formula	space group	system	theory	remark	surface energy [J m-2]
MnFe7	Cmmm	(100) surface, 4.2 Å film	MACE-MPA-0 (machine-learned potential)	-	2.53
HgZn4STe4(11-20) slab	#160	8.5 Å film	rev-vdW-DF2	doubtful: it includes the strain energy of another functional's geometry	0.27
IrCo4Ag3(11-20) slab	#156	5.3 Å film	r²SCAN	-	1.62
Ti2VMoC4	R3m	(11-20) surface, 4.5 Å film	r²SCAN	-	3.39
Sn2HgBi2(1 0 0) slab	#2	13.2 Å film	r²SCAN	doubtful: it includes the strain energy of another functional's geometry	0.35
YAgSe2(11-20) slab	#164	12.1 Å film	MACE-MPA-0 (machine-learned potential)	-	0.57
Co4Ga3Al(1 1 0) slab	#123	10.0 Å film	SevenNet-0 (machine-learned potential)	-	1.54
BaSnO3 (barium stannate)	#148	(11-20) slab, 5.7 Å film	PBEsol	-	0.68
Zr4RuAlC2(11-20) slab	#187	4.9 Å film	r²SCAN	-	2.16
Ca2Cu2PAs(11-20) slab	#187	8.1 Å film	r²SCAN	-	1.12
Fe4CoPdNi2(1 0 0) slab	#107	3.6 Å film	PET-OMat-S (machine-learned potential)	-	2.21
Cs2SnBrI3(1 0 0) slab	#71	5.8 Å film	HISS	doubtful: it includes the strain energy of another functional's geometry	0.07
HgGeSe(1 0 0) slab	#31	7.8 Å film	HISS	doubtful: it includes the strain energy of another functional's geometry	0.19
Na4SnSe4(0 0 1) slab	#114	10.9 Å film	PBEsol	-	0.33
Au3Ag(11-20) slab	#187	7.1 Å film	r²SCAN	-	1.07
BaCa2Br6(11-20) slab	#162	3.7 Å film	vdW-DF2	doubtful: it includes the strain energy of another functional's geometry	0.29
BaSiSe3(0 0 1) slab	#12	21.3 Å film	r²SCAN	-	0.16
Sc4ZrN4(0 0 1) slab	#87	8.9 Å film	HISS	doubtful: it includes the strain energy of another functional's geometry	1.39
AuIn2	Fm-3m	(311) surface, 5.9 Å film	HSE06	doubtful: it includes the strain energy of another functional's geometry	0.79
Ho2PdZn(1 1 0) slab	#123	5.0 Å film	PBEsol	-	0.97
TiPtO4(1 1 0) slab	#109	13.8 Å film	r²SCAN	-	1.60
LiO2 (lithium superoxide)	#61	(0 0 1) slab, 11.0 Å film	r²SCAN	-	0.41
Sr2CuSi(11-20) slab	#160	4.2 Å film	HSE06	doubtful: it includes the strain energy of another functional's geometry	0.65
Ba2SrAg(1 0 0) slab	#62	12.7 Å film	HSE06	doubtful: it includes the strain energy of another functional's geometry	0.42